Calculated properties

compound & symmetry & case & method & remark & mean atomic volume [Å³ per atom] \\
\hline
HfNbO4 & Pc & - & PBE & - & 11 \\
InAg$_{3}$O$_{2}$ & Cmce, orthorhombic & -0.5% biaxial strain parallel to (100) & PBEsol & - & 19 \\
LiSbO$_{2}$ & P3m1, trigonal & at 2 GPa & LDA & doubtful & 14 \\
Ta$_{3}$TiP$_{4}$ & Pm$\bar{3}$m, cubic & - & PET-OMat-S (machine-learned potential) & - & 16 \\
ordered GeS$_{0.5}$Se$_{0.5}$ & Pmn2$_{1}$, orthorhombic & -1.5% biaxial strain parallel to (010) & rev-vdW-DF2 & - & 22 \\
InGaSeTe & P3m1, trigonal & - & PBE+D3(BJ) & - & 30 \\
HfC & P63mc & - & PBEsol & - & 15 \\
AuSbSSe & R3m, rhombohedral & at 3 GPa & PBEsol & - & 26 \\